DFT results

Within PET-OMat-S (machine-learned potential), FeMn₆Pt in Cmcm is found to have a bulk modulus of 122 GPa.
Within PET-MAD-S 1.6 (machine-learned potential), ordered Ge₂.₅Sn₀.₅N₄ in I-4 is found to have a bulk modulus of 187 GPa.
AuCoSn₈ in C222 was studied in DFT-PBE, where its bulk modulus equals 54 GPa.
Within DFT-PBEsol, NiW₃ in Fm-3m is found to have a bulk modulus of 289 GPa.